Computed values

| crystal | functional | energy change on transforming this structure into a P6422 polymorph [eV/atom] |
|---|---|---|
| hexagonal VSi₂ | rev-vdW-DF2 | 0.000 |